Simulation summary

Task: estimate the r²SCAN shifted to the HSE06 gap result for NdMnAsO in P4/nmm.
Answer: ordinary-ray index of refraction at a wavelength of 589 nm 3.45 and n (E ∥ c, λ = 589 nm) 3.13

Task: estimate the r²SCAN+rVV10 shifted to the HSE06 gap result for tetragonal barium diselenide in I4/mmm.
Answer: ordinary-ray index of refraction at a wavelength of 589 nm 2.53 and n (E ∥ c, λ = 589 nm) 2.90

Q: What does r²SCAN shifted to the HSE06 gap give for Sr6ScAl(BO3)6 in R-3?
A: The ordinary-ray index of refraction at a wavelength of 589 nm is 1.72 and the n (E ∥ c, λ = 589 nm) is 1.73.

Task: estimate the r²SCAN+rVV10 shifted to the HSE06 gap result for NaYIn2Br6 in R3.
Answer: ordinary-ray index of refraction at a wavelength of 589 nm 2.09 and n (E ∥ c, λ = 589 nm) 2.05

Q: What does r²SCAN+rVV10 shifted to the HSE06 gap give for orthorhombic BSF in Amm2?
A: The refractive index along the a axis at 589 nm is 2.31, the refractive index at 589 nm for light polarized along b is 1.60 and the n (E ∥ c, λ = 589 nm) is 1.76.

Task: estimate the r²SCAN shifted to the HSE06 gap result for rhombohedral lanthanum yttrium titanium oxide La3YTi4O14 in R-3m.
Answer: ordinary-ray index of refraction at a wavelength of 589 nm 2.29 and n (E ∥ c, λ = 589 nm) 2.28

Task: estimate the r²SCAN shifted to the HSE06 gap result for SrCaSmBiO6 in P-1.
Answer: refractive index (589 nm, nearly ⊥ ab plane) 2.04, RI at 589 nm (vibration direction 42° from a) 2.05 and 589 nm refractive index along an indicatrix axis inclined at 41° to b 2.07

Q: What does r²SCAN+rVV10 shifted to the HSE06 gap give for monoclinic cesium terbium erbium sulfide Cs3TbEr2S6 in C2/m?
A: The refractive index along c* at a wavelength of 589 nm is 2.23, the refractive index along the a axis at 589 nm is 2.30 and the refractive index at 589 nm for light polarized along b is 2.30.